Simulation summary

We ran rev-vdW-DF2 on CH3C(C)C(C)CH3 on Si-precovered (14.4 Si/nm²) Ru/Si-terminated CsCl-type RuSi(110) (supercell area of 0.97 nm²) (remark: the surface itself rearranges; the layer rearranges into a higher form than its reference, and a lower one may exist) and found that its q_ads (Bader) is -3.74 e, its adsorption-induced work function change is -0.52 eV and its ω_max of the adsorbate (harmonic) is 3041 cm⁻¹.
We ran rev-vdW-DF2 on Ir(C2H4)2(acac) adsorbed on Ir(111) precovered with 5.6 NH per nm² (1.61 nm² cell, acac: acetylacetonate) (remark: the layer has a lower arrangement that the search missed; the search may have missed a lower arrangement of the layer) and found that its q_ads (Bader) is -0.35 e, its adsorption-induced work function change is -0.16 eV and its ω_max of the adsorbate (harmonic) is 3145 cm⁻¹.
We ran r2SCAN+rVV10 on B2H6 adsorbed on α-cristobalite SiO2(101) with 4.9 F per nm² (0.61 intact molecules per nm²) and found that its adsorbate net charge from Bader analysis is 0.02 e and its adsorption-induced vacuum level shift is -0.05 eV.
When CH3CCHC(CH3)O on Al-terminated Ni2Al3(10-11) is calculated with rev-vdW-DF2, the q_ads (Bader) is -2.26 e, the ΔWF on adsorption, 1.21 nm² per adsorbate is -0.29 eV and the ω_max of the adsorbate (harmonic) is 3043 cm⁻¹.
When CH2OH on Rh(111) with 11.9 preadsorbed F atoms per nm² (supercell area of 1.01 nm²) is calculated with rev-vdW-DF2 (remark: includes a transfer of charge that depends on the cell, and is probably overstated), the q_ads (Bader) is 0.77 e, the adsorption-induced work function change is -1.26 eV and the ω_max of the adsorbate (harmonic) is 3150 cm⁻¹.
We ran r2SCAN+rVV10 on HCOOH on the chlorinated monoclinic HfO2(-111) slab, terminal Cl at 2.3 nm⁻² and bridging Cl at 6.9 nm⁻² (0.76 intact molecules per nm²) and found that its adsorbate net charge from Bader analysis is 0.01 e and its adsorption-induced vacuum level shift is -0.54 eV.
When SiCl4 adsorbed on Si-terminated Mo3Si(110) precovered with 7.4 Br per nm² (supercell area of 1.35 nm²) is calculated with rev-vdW-DF2, the q_ads (Bader) is -0.01 e, the adsorption-induced work function change is -0.04 eV and the ω_max of the adsorbate (harmonic) is 593 cm⁻¹.
We ran r2SCAN+rVV10 on Sn(NMe2)4 adsorbed on Si(100)-(2×1), with one NH2 and one H on each dimer, and every NH2 on the same side of the row (coverage 0.85 per nm², intact) and found that its adsorbate net charge from Bader analysis is -0.02 e and its adsorption-induced vacuum level shift is -0.02 eV.
When SiH2I2 on Co/Si-terminated CoSi(100) at an initial Co adatom coverage of 20.5 × 10¹⁴ cm⁻² (supercell area of 1.17 nm²) is calculated with rev-vdW-DF2 (remark: an adsorbed state may be short-lived; it may split as it lands), the q_ads (Bader) is 0.08 e, the adsorption-induced work function change is -0.96 eV and the ω_max of the adsorbate (harmonic) is 2150 cm⁻¹.
We ran rev-vdW-DF2 on O2 adsorbed on Ru(0001) with a precoverage of 2.9 PF3 nm⁻² (supercell area of 1.02 nm²) (remark: an adsorbed state may be short-lived) and found that its q_ads (Bader) is -0.89 e, its adsorption-induced work function change is 0.13 eV and its ω_max of the adsorbate (harmonic) is 544 cm⁻¹.
We ran rev-vdW-DF2 on Co(acac)3 adsorbed on Si-terminated CoSi2(111) precovered with 6.1 H per nm² (1.49 nm² cell, acac: acetylacetonate) and found that its q_ads (Bader) is -1.14 e, its adsorption-induced work function change is -1.25 eV and its ω_max of the adsorbate (harmonic) is 3117 cm⁻¹.
We ran rev-vdW-DF2 on Cu(CH3N(CH3)CH2C(CH3)O) adsorbed on Al/Cu-terminated η2-CuAl(001) (axes b < c < a) and found that its q_ads (Bader) is -1.67 e, its ΔWF on adsorption, 1.23 nm² per adsorbate is -0.57 eV and its ω_max of the adsorbate (harmonic) is 3054 cm⁻¹.